Computed values

HfZrTiSiO$_{8}$ (space group I-4) by PBEsol → polycrystalline transverse sound velocity 2.577 km/s, θ$_{D}$^el 402.1 K
Ti$_{2}$PtNiAl$_{2}$ (space group P-6m2), (11-20) slab, 6.5 Å film by MACE-MPA-0 (machine-learned potential) → surface formation energy 1.83 J m-2
VRhSb (space group F-43m) by PBEsol → unit cell dimension a 6.001 Å, theoretical density 8.471 g/cm³, average nearest-neighbor distance 2.599 Å, shortest interatomic contact 2.599 Å
Ni$_{2}$AgTe$_{3}$ (space group P-3m1), neutral Ag-on-Ni antisite defect (AgNi) (next to 6 Te), 36-atom cell, from the pure elements by r2SCAN+rVV10 → ΔE$_{f}$ 0.54 eV
Hg$_{6}$ZnCd$_{5}$Se$_{4}$Te$_{8}$ (space group Fmm2) by Stillinger-Weber (force field) → bulk elastic modulus 47 GPa
Ca$_{2}$MgPd$_{4}$Sb$_{3}$ (space group P-4m2), Sr substitutional on Ca (SrCa), 1 in 8 by HSE06 → density of states within about 0.4 eV of the Fermi energy 0.364 states/eV per atom
ScOF (space group P41212) by r2SCAN → unit cell dimension a 4.868 Å, lattice constant c 6.384 Å
CsKUBr$_{6}$ (space group F-43m) by MACE-MPA-0 (machine-learned potential) → maximum phonon frequency at Γ (simulation cell) 184.9 cm⁻¹
CsB$_{2}$TaO$_{6}$ (space group Pmn2$_{1}$), Ga substitutional on B (GaB), 12.5% Ga by HSE06 → average distance from the dopant site to its 3 nearest neighbors 1.827 Å, relative change in mean atomic volume -0.528 %
BaYBi (space group I4/mmm), (100) slab, 9.8 Å film by PBEsol → work function φ 2.88 eV
In$_{4}$Al$_{3}$As$_{6}$Sb (space group Cm), neutral In vacancy defect (VIn) (site 1 of 4), 42-atom cell, from the pure elements by HSE06 (remark: doubtful: it includes the strain energy of another functional's geometry) → ΔE$_{f}$ 4.23 eV
Na2TlPS4 (space group I-42m) by r2SCAN+rVV10 → volume per atom 24.3 A^3/atom